{"compound": "ScRhPtAu", "space_group": "Pmmm", "method": "r2SCAN-L", "density of states within about 0.2 eV of the Fermi level [states/eV per atom]": 0.774, "mean Fermi velocity [10⁵ m/s]": 3.374}
{"compound": "YCd2SbO6", "space_group": "R3", "system": "on the lattice of YCd2AsO6", "method": "GGA-PBEsol", "lowest optical phonon at the zone centre (negative if imaginary) [cm⁻¹]": 91.00, "mean electronic relative permittivity": 4.527, "long-wavelength refractive index (mean over directions)": 2.128, "birefringence (extraordinary less ordinary index)": -0.064}